Task: estimate the RPBE ΔSCF on r2SCAN+rVV10 geometries result for a surface Mo atom (bonded to 10 Mo, and to N and Sn of the adsorbate; 0.2 Å above the adsorbate-free surface's top heavy atom; one of 3 alike) beside reacted Sn(NMe2)4 (split into C4H12N2Sn (on Mo) and 2 × C2H6N (on Mo)) on bare Mo(110) (coverage 0.89 per nm²) (remark: its lab check passed, but had no case like this; other products may be lower).
Answer: BE(Mo 3d5/2) relative to the Fermi edge with single-line experimental calibration 227.77 eV and molybdenum 3d5/2 core-electron binding energy shift (ΔCEBE) from the same level in the substrate -0.13 eV